Computed values

RPBE//r2SCAN+rVV10 predicts that H2O adsorbed on a full inhibitor layer of aniline (bound by aniline → C6H6N* + ½ H2; 2.0 per nm²) on bare Co(0001) (1.47 nm² cell) (remark: r2SCAN+rVV10 missed its lab check on layers' densities and losses; includes a rearrangement of the surface) has a molecular adsorption energy (negative if bound) of -0.06 eV.